## Y0.476Hf0.524NiAl [P-62m], chemically disordered alloy
r2SCAN results
energy of mixing: 17.6 meV per atom
ΔH_mix/[x(1 − x)]: 0.212 eV per shared site
D_calc: 7.39 g/cm^3
volume in excess of the Vegard's law prediction: -0.3 %